HSE06 run on alpha-hafnium tungstate finished: theoretical direct band gap = 5.59 eV, density = 5.80 g/cm³, energy above the lowest-energy combination of other phases = 5 meV per atom
r2SCAN run on AgCd2InSe4 (space group No. 121) finished: bulk modulus B0 = 51 GPa
r2SCAN run on Li2CaLuMgAlN4 (space group Pc) finished: average volume per atom = 11.3 Å³/atom
r²SCAN+U+rVV10 run on CuGeSiO5 (space group No. 62) finished: density = 4.24 g/cm³, energy above the lowest-energy combination of other phases = 75 meV per atom